DFT results

compound; space group; system; functional; remark; result
In2AlAs3(110) surface; C222_1; slab thickness = 16.9 Å; rMS-RPBEl; -; calculated bandgap 1.0 eV
Ba2AuN; R-3m; (11-20) surface, 10.0 Å film; r²SCAN; -; E_surf 0.5 J/m²
La2Pt4ZnGa3; P-4m2; neutral antisite La on the Ga sublattice (5-fold site), supercell size: 30 atoms; HSE; -; density of states within about 0.4 eV of the Fermi energy 0.520 states/eV per atom
Al3PSb2; P3m1; -; r²SCAN; -; "calculated largest energy gap near the Fermi level 0.699 eV; calculated ε(lowest unoccupied) − ε(highest occupied) 0.699 eV"
manganese disulfide; P-3m1; 2D form, thickness of 2 layers; HSE; -; valence band maximum below the vacuum level 6.0 eV
YAgSe2(10-10) surface; P-3m1; slab thickness = 13.9 Å; r2SCAN+D3(BJ)-ATM; -; valence band maximum below the vacuum level 5.4 eV
GeSb4STe6; P-3m1; Cd replacing Sb (next to 6 Te), 1/16 substitution; PET-OMat-S (machine-learned potential); doubtful: it includes the strain energy of another functional's geometry; substitutional energy -0.3 eV
ordered CaRh2In0.5Ga1.5; C222; La replacing Ca, 1/6 substitution; PET-OMAD-S (machine-learned potential); -; substitutional energy -0.6 eV
Fe2Co2PtNi(10-10) surface; P-3m1; slab thickness = 3.5 Å; WC; -; calculated bandgap 0.0 eV
Ti4CoBi2(101) surface; I4/mcm; slab thickness = 4.4 Å; HSEsol; doubtful: it includes the strain energy of another functional's geometry; E_surf 1.6 J/m²
SrMgGe(001) surface; Pnma; slab thickness = 8.5 Å; HSE; -; calculated smallest direct gap 0.328 eV
Pd2Sn; P-62m; neutral Pd vacancy (13-fold site), 27-atom cell; r²SCAN; -; "average nearest-neighbor outward relaxation at the defect site -0.016 Å; max. displacement of host atoms 0.067 Å"
ordered Cd0.75Zn0.25Se0.5Te0.5; Pm; neutral Cd-site vacancy (site 3 of 3), supercell size: 32 atoms; HSE; doubtful: a hybrid seldom loses a moment, so this one has probably kept a false state from its start; "calculated largest energy gap near the Fermi level 1.238 eV; total spin magnetic moment of the cell 0.000 μ_B; largest on-site spin moment 0.000 μ_B"
Ca2CdAs2(110) surface; Cmc2_1; slab thickness = 12.4 Å; GGA-PBEsol; -; EA 2.5 eV
Bi3TeSe3; P2_1/m; -; MACE-MPA-0 (machine-learned potential); doubtful: it relaxed to a cell whose proportions differ from the given one's by over 8%; lowest optical phonon frequency at Γ (imaginary shown as negative) 20.12 cm-1
HfRhPtIn(100) surface; I-4m2; slab thickness = 6.3 Å; DFT-LDA; -; density of states within about 0.2 eV of the Fermi energy 0.794 states/eV per atom
kesterite-type Cu2ZnGeTe4; -; Rh replacing Ge, 1/4 substitution; r²SCAN; -; "length of lattice vector a 6.024 Å; c lattice constant 11.86 Å; mean dopant–neighbour distance over the 4 closest atoms 2.555 Å; ΔV/V (per-atom volumes) -1.133 %"
Mn3Fe3Ge2; P-6m2; neutral B interstitial, 24-atom cell, chemical potentials of the pure elements; MACE-MPA-0 (machine-learned potential); -; E_f 0.2 eV
Ca3STe2; P63/mmc; neutral S vacancy, 36-atom cell; r²SCAN; -; "calculated largest energy gap near the Fermi level 1.358 eV; calculated ε(lowest unoccupied) − ε(highest occupied) 0.507 eV"
Zr3Pd4Ge2Si2; C2/m; -; r2SCAN+D3(BJ)-ATM; -; density of states within about 0.4 eV of the Fermi energy 0.329 states/eV per atom
AuSn2Bi(11-20) surface; R3m; slab thickness = 4.3 Å; r²SCAN; -; WF 4.6 eV
PdZrSb2(100) surface; P4/nmm; slab thickness = 4.2 Å; HSE; doubtful: it includes the strain energy of another functional's geometry; E_surf 0.8 J/m²
Ti3Ni2Au3; P-62m; -; optB88-vdW; doubtful: the average over energy may be far from the value at the Fermi level itself, and can even change the other way; density of states within about 0.4 eV of the Fermi energy 0.956 states/eV per atom
MnGe2; I4/mcm; -; HSE; -; calculated bandgap 0.0 eV